{"compound": "Si₀.₆₈Y₀.₃₂O₁.₈₄ glass", "method": "r2SCAN meta-GGA", "remark": "a learned potential made the glass", "ε(0)": 8.058}
{"compound": "O₀.₆₆₆₇Hf₀.₃₃₃₃ glass", "system": "Clᵢ defect, mean over sites", "method": "HSE06 hybrid DFT", "remark": "this method failed its lab check; a learned potential made the glass", "effective Hubbard correlation energy U of the defect in the 0 charge state [eV]": -0.91}
{"compound": "B₂₄Fe₆₁Si₁₅ glass", "method": "r2SCAN meta-GGA", "remark": "a learned potential made the glass", "harmonic specific heat at 500 K [J g⁻¹ K⁻¹]": 0.566, "harmonic specific heat at 600 K [J g⁻¹ K⁻¹]": 0.579}
{"compound": "As₁₄S₁₂Si₂₆Te₄₈ glass", "method": "r2SCAN+rVV10", "remark": "a learned potential made the glass; its conductivities tend to be high", "minimum thermal conductivity at 300 K (Cahill-Pohl model) [W/m·K]": 0.25, "glass-limit thermal conductivity from Cahill's formula for T ≫ ΘD [W/m·K]": 0.26, "longitudinal elastic wave speed [km s⁻¹]": 2.27, "transverse sound velocity vt [km s⁻¹]": 1.26}
{"compound": "As₁₂Ge₈S₈₀ glass", "method": "r2SCAN with HSE06's shift", "remark": "a learned potential made the glass; this method failed a lab check: Tauc gap, between like materials", "calculated band gap energy by the Tauc method [eV]": 2.361}
{"compound": "Ta₀.₅₄Si₀.₃₄Ti₀.₁₂O₂.₂₇ glass", "method": "r2SCAN+rVV10", "remark": "a learned potential made the glass", "mass density [g/cm3]": 5.417, "elastic modulus [GPa]": 83.623, "cation coordination number (mean)": 4.918, "bond length averaged over all bonds [Å]": 1.841, "per-atom formation energy [eV atom⁻¹]": -3.014}
{"compound": "amorphous Ga30S70", "method": "r2SCAN+rVV10", "remark": "a learned potential made the glass; this method failed its lab check; its conductivities tend to be low", "κAF at 100 K [W/m·K]": 0.186, "κAF at 150 K [W/m·K]": 0.208, "κAF at 200 K [W/m·K]": 0.219, "κAF at 250 K [W/m·K]": 0.225, "κAF at 400 K [W/m·K]": 0.232, "κAF at 500 K [W/m·K]": 0.234}
{"compound": "Ge₄₄Sb₂₀Se₃₆ glass", "method": "r2SCAN+rVV10", "remark": "a learned potential made the glass", "harmonic specific heat at 500 K [J g⁻¹ K⁻¹]": 0.289, "harmonic specific heat at 600 K [J g⁻¹ K⁻¹]": 0.291}
{"compound": "Ge₂₁Sb₃₉Se₄₀ glass", "method": "r2SCAN+rVV10", "remark": "a learned potential made the glass", "mass density [g/cm3]": 5.341, "elastic modulus [GPa]": 28.143, "mean coordination number ⟨r⟩": 2.917, "bond length averaged over all bonds [Å]": 2.639, "per-atom formation energy [eV atom⁻¹]": -0.067}
{"compound": "amorphous Sb29Ge26Te40Se5", "method": "r2SCAN+rVV10", "remark": "a learned potential made the glass", "mass density [g/cm3]": 5.692, "elastic modulus [GPa]": 28.506, "mean coordination number ⟨r⟩": 2.870, "bond length averaged over all bonds [Å]": 2.758, "per-atom formation energy [eV atom⁻¹]": 0.042}
{"compound": "Sn₀.₆₉Al₀.₃₁O₁.₈₄₅ glass", "method": "r2SCAN+rVV10", "remark": "a learned potential made the glass", "mass density [g/cm3]": 5.857, "elastic modulus [GPa]": 148.898, "cation coordination number (mean)": 5.582, "bond length averaged over all bonds [Å]": 2.005, "per-atom formation energy [eV atom⁻¹]": -2.130}
{"compound": "Si₀.₈Mg₀.₂OxNy glass (N/(N+O) = 0.8)", "method": "r2SCAN meta-GGA", "remark": "a learned potential made the glass", "ε(0)": 9.041}
{"compound": "O₀.₆₃₆₄La₀.₁₈₁₈Si₀.₁₈₁₈ glass", "system": "Cl_O defect, mean over sites, Fermi level at the valence band's top, against Cl2 molecules and O2 molecules", "method": "HSE06 hybrid DFT", "remark": "this method failed its lab check; a learned potential made the glass; the carrier often lies away from the defect", "formation energy in charge state 0 [eV]": 4.05, "formation energy in charge state -1 [eV]": 8.08}
{"compound": "Ge₄₄Sb₁₇Se₃₉ glass", "method": "r2SCAN+rVV10", "remark": "a learned potential made the glass", "harmonic specific heat at 500 K [J g⁻¹ K⁻¹]": 0.294, "harmonic specific heat at 600 K [J g⁻¹ K⁻¹]": 0.295}
{"compound": "Si₁₂Te₈₈ glass", "method": "r2SCAN+rVV10", "remark": "a learned potential made the glass; this method failed its lab check; its conductivities tend to be low", "κAF at 600 K [W/m·K]": 0.121}
{"compound": "Si–C–N–H glass (13 at.% Si, 63 at.% C, 6 at.% N and 18 at.% H, mass density 2.643 g cm⁻³)", "method": "r2SCAN+rVV10", "remark": "a learned potential made the glass; the glass is under strong stress; this method failed its lab check; its conductivities tend to be low", "diffuson thermal conductivity (Allen-Feldman) at 300 K [W/m·K]": 1.35, "thermal diffusivity (300 K) [mm²/s]": 0.665}
{"compound": "amorphous Y55Hf20Zr20Si5 oxide", "method": "r2SCAN+rVV10", "remark": "a learned potential made the glass", "electronic contribution to the dielectric constant": 4.05, "static permittivity εs": 20.2}
{"compound": "Ta₀.₇₄Ti₀.₂₆O₂.₃₇ glass", "method": "r2SCAN with HSE06's shift", "remark": "a learned potential made the glass", "calculated band gap energy by the Tauc method [eV]": 4.408, "refractive index at a wavelength of 633 nm": 2.167}
{"compound": "(In₂O₃)₀.₇₁(ZnO)₀.₂₉ glass", "method": "r2SCAN+rVV10", "remark": "a learned potential made the glass", "mean Born charge of In [e]": 3.27, "mean Born charge of O [e]": -2.17, "mean Born charge of Zn [e]": 2.16}
{"compound": "Ge₄₈Se₂₇Te₂₅ glass", "method": "r2SCAN+rVV10", "remark": "a learned potential made the glass", "harmonic specific heat at 100 K [J g⁻¹ K⁻¹]": 0.212, "harmonic specific heat at 150 K [J g⁻¹ K⁻¹]": 0.245, "harmonic specific heat at 200 K [J g⁻¹ K⁻¹]": 0.260, "harmonic specific heat at 250 K [J g⁻¹ K⁻¹]": 0.268, "harmonic specific heat at 300 K [J g⁻¹ K⁻¹]": 0.272, "harmonic specific heat at 400 K [J g⁻¹ K⁻¹]": 0.277}
{"compound": "Sn₀.₅₅In₀.₃₉W₀.₀₆O₁.₈₆₅ glass", "method": "r2SCAN+rVV10", "remark": "a learned potential made the glass", "harmonic specific heat at 100 K [J g⁻¹ K⁻¹]": 0.158, "harmonic specific heat at 150 K [J g⁻¹ K⁻¹]": 0.232, "harmonic specific heat at 200 K [J g⁻¹ K⁻¹]": 0.289, "harmonic specific heat at 250 K [J g⁻¹ K⁻¹]": 0.331, "harmonic specific heat at 300 K [J g⁻¹ K⁻¹]": 0.362, "harmonic specific heat at 400 K [J g⁻¹ K⁻¹]": 0.402}
{"compound": "Si₀.₅Al₀.₂₅P₀.₂₅O₂ glass", "method": "r2SCAN+rVV10", "remark": "a learned potential made the glass; this method failed its lab check; its conductivities tend to be low", "diffuson thermal conductivity (Allen-Feldman) at 300 K [W/m·K]": 0.864, "thermal diffusivity (300 K) [mm²/s]": 0.486}
{"compound": "amorphous Ni44Ta31B18P7", "method": "r2SCAN meta-GGA", "remark": "a learned potential made the glass", "mass density [g/cm3]": 11.8}
{"compound": "(SiO₂)₀.₇₁₈(Y₂O₃)₀.₂₃₁(Al₂O₃)₀.₀₅₁ glass", "method": "r2SCAN with HSE06's shift", "remark": "a learned potential made the glass", "calculated band gap energy by the Tauc method [eV]": 6.412, "refractive index at a wavelength of 633 nm": 1.701}